First-principles data

With r2SCAN, we obtain for PbTi2SnO6 [Pmm2] a ρ of 6.39 g/cm³, an energy above the convex hull of competing phases of 48 meV/atom and an E_coh per atom of 5.76 eV per atom.
With r2SCAN, we obtain for Gd2NiSnO6 [P21/c] a shear modulus μ of 71 GPa and a Young's modulus E of 188 GPa.
With PBE, we obtain for Cs2PtP2 [Cmcm] a ρ of 5.23 g/cm³, an energy above the convex hull of competing phases of -133 meV/atom and an E_coh per atom of 3.35 eV per atom.
With r²SCAN0, we obtain for MgSiO2(OH)2 [Pm] a ΔH_f of -2.24 eV per atom.
With r²SCAN+rVV10, we obtain for CsCoFeF7 [P4/n] a net magnetization of 0.00 μB per atom.
With r²SCAN+rVV10, we obtain for Na2MgSnSe4 [P2/m] an atomic volume of 23.0 A^3/atom.
Calculations on Y2Te3 [P-4m2] with r2SCAN yield a net magnetization of 0.00 μB per atom.
Calculations on GdAu2In [Fm-3m] with PBE yield a maximum on-site magnetic moment of 6.96 Bohr magnetons, a net magnetization of 0.00 T, a magnitude of the spin polarisation P at the Fermi energy of 0.0 % and a FM stabilisation energy against the most favourable competing order of 0.0 meV per magnetic atom.
Calculations on TlSbS2 [P21/c] with r2SCAN yield a bulk modulus of 19 GPa.
With r²SCAN+rVV10, we obtain for KSrCl3 [R-3] an atomic volume of 32.9 A^3/atom.
Calculations on CsTh2Se6 [Immm] with r2SCAN yield a net magnetization of 0.00 μB per atom.
Calculations on TlLaO2 [P-3m1] with r²SCAN+rVV10 yield a ΔH_f of -2.57 eV per atom.
Calculations on CsCuF3 [I4/mcm] with r2SCAN yield a ρ of 5.14 g/cm³, an energy above the convex hull of competing phases of -5 meV/atom and an E_coh per atom of 3.80 eV per atom.
With r2SCAN, we obtain for MnCrS2 [Pnnm] a maximum on-site magnetic moment of 4.26 Bohr magnetons, a net magnetization of 0.00 T and a FM stabilisation energy against the most favourable competing order of -139 meV per magnetic atom.
With r²SCAN+rVV10, we obtain for KTlPbO2 [C2/m] a ρ of 7.77 g/cm³ and an E_coh per atom of 3.62 eV per atom.
With r2SCAN, we obtain for ThFeCo4 [P-6m2] a ρ of 10.04 g/cm³, an energy above the convex hull of competing phases of 90 meV/atom, an E_coh per atom of 4.97 eV per atom and a density of states at the Fermi level of 1.39 per eV per atom.